hexagonal SiC (4H, P6₃mc) with 1.0×10²¹ Te atoms/cm³ occupying 2.08% of the Si positions, periodic array of neutral dopants, site beside 4 C (hexagonal), at the undoped r2SCAN lattice, site symmetry 3m; r²SCAN (remark: not checked against measurements; another form is close in energy, and other methods may prefer it); mean radius R_1 of the first coordination shell of Te 2.139 Å; smallest interatomic separation between Te and its nearest neighbors (NN) 2.095 Å; maximum nearest-neighbour distance of Te 2.272 Å; off-site displacement of the tellurium atom 0.36 Å; avg. NN bond length of the replaced host atom (undoped) 1.888 Å; average linear lattice expansion if the cell were free to relax 0.377 %
MoCl₃(a) → MoCl₂(a) + Cl(a) on the Si-terminated (112) face of the tetragonal polymorph of MoSi₂; rev-vdW-DF2 (remark: this method puts whole depositions too far uphill); reaction energy relative to isolated adsorbed species, without coadsorbate interactions -0.45 eV
Al(C₂H₅)Cl₂ adspecies on the Al termination of CuAl₂(001) (theta phase); rev-vdW-DF2 (remark: this method missed its lab check); adsorption energy E_ads (negative = bound) -1.70 eV; formation energy taking Al(s), CH₄(g), HCl(g) and H₂(g) as the reference states -2.45 eV
amorphous HfO₂ with 6.7 OH/nm², iodoethane adsorbed, surface cell area 1.19 nm²; transition-state theory on r²SCAN+rVV10 (remark: not checked against measurements; one patch of a glass that a learned potential made); Arrhenius activation energy for molecular desorption (250 °C) 0.73 eV; log10 of the attempt frequency for molecular desorption in s⁻¹ at 250 °C 16.2; log10(k_des/s⁻¹) for molecular desorption at 150 °C 7.5; log10(k_des/s⁻¹) for molecular desorption at 250 °C 9.2; log10(k_des/s⁻¹) for molecular desorption at 350 °C 10.3; log10(k_des/s⁻¹) for molecular desorption at 450 °C 11.1
ZnCl₂/Co(0001); rev-vdW-DF2 (remark: this method missed its lab check; some starts fell apart, so it may be short-lived); adsorption energy E_ads (negative = bound) -1.55 eV; formation energy referenced to solid Zn and gas-phase HCl and H₂ -2.34 eV
bare Ru(0001) surface, tricarbonyl(1,3-cyclohexadiene)ruthenium adsorbed, surface cell area 1.01 nm²; r²SCAN+rVV10; E_ads of the molecule (negative = bound) -4.23 eV
MFM capacitor at V = 0 (film: Pca21 Hf₀.₅Zr₀.₅O₂ (111), both electrodes: Ru (0001)), 6-cation-layer ordered-alloy film, hcp Ru coherently strained to it, single domain, abrupt interfaces, cubic fluorite as the polarization reference, 1/2 F added at the top contact per cation of the outermost layer, polarized downward; PBEsol with a finer k-mesh on r²SCAN+rVV10 geometries (remark: the same calculation in HSE06 missed its lab check); E_C − E_F at the interface that the polarisation points away from 1.53 eV; n-type Schottky barrier with polarisation pointing towards the interface 1.77 eV; p-type SBH (polarization away from the interface) 2.50 eV; φ_Bp at the interface where P points from the film into the electrode 2.27 eV
system of two uncharged As atoms in free space, lowest state found, referenced to the free atoms; scalar-relativistic PBE0 (remark: not checked against measurements); energy relative to the separated atoms at R = 1.2 Å 46.35 eV; energy relative to the separated atoms at R = 1.3 Å 28.59 eV; energy relative to the separated atoms at R = 1.4 Å 16.69 eV; energy relative to the separated atoms at R = 1.5 Å 8.730 eV; energy relative to the separated atoms at R = 1.6 Å 3.483 eV; energy relative to the separated atoms at R = 1.8 Å -1.921 eV
NbSi₂ in P6₂22, no. 180, off-center substitutional Si at the Nb site; r²SCAN + defect scattering theory (remark: not checked against measurements); direction-averaged residual resistivity per atomic percent in the dilute limit 58.8 μΩ cm per at.%; dρ_0,a/dc (c → 0) 72.3 μΩ cm per at.%; residual resistivity increase per at.% of defects along [001], dilute limit 31.8 μΩ cm per at.%
zinc-blende SiC, carbon-site tin (Sn_{C}); HSE (remark: a charge may not be stable); charge-state transition level (+3/+2) referenced to the VBM 0.17 eV; charge-state transition level (+3/+2) under the CBM 2.06 eV
electron-impact ion-pair formation of Os⁺ and H⁻ from gas-phase OsH; PBE0-D3(BJ)//ωB97X-D3(BJ) (remark: not checked against measurements); thermodynamic threshold (T = 0 K) 10.24 eV
interstitial Mo in organosilicate glass (SiCOH) with a CH3/Si ratio of 2/3, charge state +1, averaged over cells; PBEsol on r²SCAN geometries (remark: not checked against measurements; the glass is a bond-switching model; a lower path may be missing; a saddle is unconfirmed); barrier for 10 Å migration out of its deepest site 1.89 eV
ZrHfO₄ in P1̄, no. 2, nitrogen in an interstitial position (Nᵢ), atomically ordered alloy, each species in equilibrium with its pure elemental phase; rev-vdW-DF2 with HSE06 band edges (remark: a lower state may be missing; not checked against measurements); defect formation enthalpy with the Fermi energy at midgap 3.99 eV; stable charge state q at midgap E_F -1 e
bare amorphous InGaZnO4, C atom (bonded to H, 2 C and Co; one of 5 alike) of intact adsorbed CoCp(CO)2, coverage 0.86 per nm²; PBEsol ΔSCF on r²SCAN+rVV10 geometries (remark: its lab check passed, but had no case like this; one small patch, and a learned potential made the glass; a bond of the surface opens); C 1s XPS binding energy referred to the vacuum level of the surface before adsorption and calibrated to a single measured peak 290.85 eV
gaseous Pt(CO)4⁺, doublet, cation of: tetracarbonylplatinum; ωB97X-D3(BJ); distance from central Pt to ligand C 2.020 Å; smallest angle subtended at platinum by two bonded carbon atoms 94 degrees; ∠(C–Pt–C)_max 150 degrees
TiSi in Pnma, no. 62, freestanding (010) thin film (t = 0.73 nm), 4 ML, T = 300 K, I ∥ [001]; r²SCAN (remark: not checked against measurements); width-normalized ballistic conductance at ΔE_F = -0.2 eV 3.66 G₀/nm; width-normalized ballistic conductance at ΔE_F = -0.1 eV 3.66 G₀/nm; width-normalized ballistic conductance at ΔE_F = +0.1 eV 3.75 G₀/nm; width-normalized ballistic conductance at ΔE_F = +0.2 eV 4.39 G₀/nm
bare Pt(111) surface, reaction Mo(C6H6)2 → C12H11Mo* + H* (by C-H scission), surface cell area 1.07 nm²; optB88-vdW//r²SCAN+rVV10 (remark: r2SCAN+rVV10 missed its lab check on barriers; crowded by its periodic images; its electronic state is in doubt; the adsorbed molecule has a nearly broken bond); energy barrier with respect to the adsorbed state 1.38 eV
amorphous Al₂O₃ with 7.2 OH/nm², H2 adsorbed on a full inhibitor layer of butylphosphonic acid (bound by BuPO3H2 + OH* → PC4H10O3* + H2O; 5.4 per nm²), surface cell area 1.11 nm²; r²SCAN+rVV10 (remark: this method missed its lab check on layers' densities and losses; one patch of a glass that a learned potential made; the reference surface relaxed to a lower form; the slab has a lower form); E_ads of the molecule (negative = bound) -0.05 eV
a-InGaZnO (In:Ga:Zn = 1:1:4), O atom (bonded to 1 In, 1 Ga and 2 Zn; 2.82 Å from the defect) at an O vacancy (charge +2; the missing O was bonded to 1 In, 1 Ga and 1 Zn; nearest metals In at 2.2 Å, Zn at 2.3 Å, Ga at 2.8 Å, Zn at 3.1 Å and Zn at 3.4 Å); r²SCAN (remark: such values missed their lab check; a learned potential made the glass); ¹⁷O NMR quadrupolar coupling parameter C_Q 3.20 MHz; η_Q 0.46
gaseous CH2OH⁺, singlet, cation of: hydroxymethyl radical; ωB97X-D3(BJ); ZPVE 1.112 eV; lowest vibrational frequency in the harmonic approximation 1024 cm^-1; max. harmonic vib. freq. 3622 cm^-1
In₄Sr in I4/mmm, no. 139, structure optimized with r2SCAN; LAK; mean Fermi velocity v_F 10.6 ×10⁵ m/s
PbHf₂C MAX phase, structure optimized with r2SCAN; GGA-PBEsol; areal ballistic conductance for transport normal to the (0001) plane 0.269 ×10¹⁵ S/m²; areal ballistic conductance for transport normal to the (101̄0) plane 0.655 ×10¹⁵ S/m²; areal ballistic conductance for transport normal to the (112̄0) plane 0.657 ×10¹⁵ S/m²; areal ballistic conductance for transport normal to the (101̄1) plane 0.649 ×10¹⁵ S/m²
ZnSe in F-43m, inclusion of four hexagonally stacked layers on (111), both faces together; HSE06 on r²SCAN geometries (remark: not checked against measurements); planar fault energy 26.9 mJ/m²
cubic TiSrO₃, titanium-site chromium (Cr_{Ti}); DD-RSH-CAM (remark: this method missed its lab check on levels); emission bandwidth at room temperature for electron capture by a center of charge 0 0.78 eV
the reaction Ir(EtCp)(cod)* → Ir(EtCp)* + cod* on Ir(111) precovered with 5.0 O per nm², 1.61 nm² cell, cod: 1,5-cyclooctadiene; rev-vdW-DF2 (remark: this method missed its lab check on clean surfaces' barriers; the barrier may be too high, as the path starts above the reactants' lowest state; any barrier to entering the layer is left out; DFT didn't follow the whole path); E_TS relative to the gas-phase reactant 0.29 eV
gas-phase dissociation Zn(CH2SiMe3)Cl → Zn(CH2SiMe3) + Cl; ωB97M-V//ωB97X-D3(BJ) (remark: not checked against measurements); bond cleavage energy at 0 K 4.69 eV
N(CH₃)₂(ads) on W(110), supercell area of 1.14 nm²; optB88-vdW//rev-vdW-DF2; adlayer energy of formation normalized per adsorbate, 0.9 adsorbates per nm², reference gases CH₄, NH₃ and H₂ 0.46 eV; adlayer energy of formation normalized per adsorbate, 1.8 adsorbates per nm², reference gases CH₄, NH₃ and H₂ 0.45 eV; adlayer energy of formation normalized per adsorbate, 2.6 adsorbates per nm², reference gases CH₄, NH₃ and H₂ 0.47 eV; adlayer energy of formation normalized per adsorbate, 3.5 adsorbates per nm², reference gases CH₄, NH₃ and H₂ 0.46 eV; adlayer energy of formation normalized per adsorbate, 5.3 adsorbates per nm², reference gases CH₄, NH₃ and H₂ 0.79 eV
reaction Ru(tmm)(CO)* → Ru(CO)* + tmm* on Al-terminated RuAl(100), tmm: trimethylenemethane; r²SCAN+rVV10//rev-vdW-DF2 (remark: this method puts whole depositions too far uphill); reaction energy relative to isolated adsorbed species, without coadsorbate interactions 0.49 eV
Ir_Al in Al₃Sc(111) (Al/Sc-terminated, site depth 2.5 Å); rev-vdW-DF2 (remark: this method missed its lab check on pure metals); substitution energy of Ir for Al relative to bulk Ir and bulk Al -0.80 eV; segregation energy ΔE_seg referenced to a like site 4.9 Å beneath the surface (negative values favour this site) 0.11 eV
anatase (TiO₂), titanium-site vanadium, most stable geometry for each charge state; DD-r²SCAN (remark: not checked against measurements); lowest diagonal component of the elastic dipole tensor in its principal axes, for charge state +1 and a Fermi level at the valence band edge (positive if it swells the crystal) -4.1 eV; second-largest principal value of the elastic dipole tensor P_ij at q = +1 with the Fermi level at the valence band edge (positive sign for expansion) -3.8 eV; largest elastic dipole eigenvalue at charge +1, Fermi energy at the valence-band maximum (positive if the lattice expands) -1.4 eV
a-InGaZnO (In:Ga:Zn = 1:1:2), Zn atom (bonded to 4 O at 1.94 to 1.99 Å), no defects, quench #2; HSE06 on r²SCAN geometries (remark: such values missed their lab check; a learned potential made the glass); ⁶⁷Zn NQCC (C_Q) 10.4 MHz
alpha-quartz SiO2 in P3221, Cu on Si's site, in its lowest form at each charge; DD-r²SCAN (remark: not checked against measurements); charge-state transition level (−1/−2) referenced to the VBM 5.83 eV; pressure coefficient of the (-1/-2) charge transition level with respect to the valence band edge 33 meV/GPa; d(E_C − E_T)/dp, -1/-2 level 96 meV/GPa